First-principles data

* trigonal ordered Ge0.75Si0.25 (space group #156), +1.5% (0001) biaxial strain: LDA (remark: without LO-TO splitting) highest-frequency Γ mode without LO–TO splitting 398 1/cm
* chalcopyrite BeGeP2, ε_[001] = +1.5%, uniaxial: GGA-PBEsol (remark: without LO-TO splitting) highest-frequency Γ mode without LO–TO splitting 610 1/cm